{"compound": "Tl4VSe4", "space_group": "I-42m", "method": "DFT-HSE06", "calculated least direct gap [eV]": 1.11}
{"compound": "YMoN3", "space_group": "P2_1/m", "method": "GW (G0W0@r2SCAN)", "calculated least direct gap [eV]": 2.37, "quasiparticle weight at valence top": 0.75, "quasiparticle weight at conduction bottom": 0.76, "calculated band gap with spin-orbit coupling [eV]": 2.27, "calculated least direct gap with spin-orbit coupling [eV]": 2.37}
{"compound": "C12H8CuN5S2", "space_group": "P-1", "method": "r2SCAN+rVV10", "calculated least direct gap [eV]": 2.08}
{"compound": "DyErO2S", "space_group": "P3m1", "method": "DFT-r2SCAN", "remark": "4f levels left out", "calculated least direct gap [eV]": 3.69}
{"compound": "Li3V2(HPO4)2(PO4)2", "space_group": "P1", "method": "DFT-HSE06", "calculated least direct gap [eV]": 1.76}
{"compound": "Na3Li3Cr2F12", "space_group": "Ia-3d", "method": "r2SCAN+U", "calculated least direct gap [eV]": 4.24}
{"compound": "AgZn3GaS5", "space_group": "P1", "method": "DFT-HSE06", "calculated least direct gap [eV]": 2.86, "calculated band gap with spin-orbit coupling [eV]": 2.86}
{"compound": "Cs2K4Zn2O5", "space_group": "C2/m", "method": "DFT-HSE06", "calculated least direct gap [eV]": 3.17, "calculated band gap with spin-orbit coupling [eV]": 3.14}
{"compound": "RbNa2H3", "space_group": "Immm", "method": "DFT-HSE06", "calculated least direct gap [eV]": 4.18, "calculated band gap with spin-orbit coupling [eV]": 4.06}
{"compound": "V2BrCl3", "space_group": "C2/m", "method": "DFT-HSE06", "calculated least direct gap [eV]": 4.22}
{"compound": "alpha-MnCl2·4H2O", "method": "DFT-HSE06", "calculated least direct gap [eV]": 5.38}
{"compound": "Au2Ga2SeS3", "space_group": "C2", "method": "DFT-HSE06", "calculated least direct gap [eV]": 2.53, "calculated band gap with spin-orbit coupling [eV]": 2.17, "calculated least direct gap with spin-orbit coupling [eV]": 2.48}
{"compound": "C10H28Co2N2O18", "space_group": "P-1", "method": "DFT-HSE06", "calculated least direct gap [eV]": 4.95}
{"compound": "Tl3W2Cl9", "space_group": "P6_3/mmc", "method": "DFT-HSE06", "calculated least direct gap [eV]": 2.93}
{"compound": "Cs4Pb3F10", "space_group": "I4/mmm", "method": "DFT-HSE06", "calculated least direct gap [eV]": 4.07, "calculated band gap with spin-orbit coupling [eV]": 3.08, "calculated least direct gap with spin-orbit coupling [eV]": 3.08}
{"compound": "Li6MnFe2O6", "space_group": "C2/m", "method": "DFT-HSE06", "calculated least direct gap [eV]": 3.27}